{"compound": "trigonal RbPtO₆I", "space_group": "No. 162", "method": "OFR2", "remark": "doubtful: it includes the strain energy of another functional's geometry", "energy relative to the P312 order [meV/atom]": 247.1}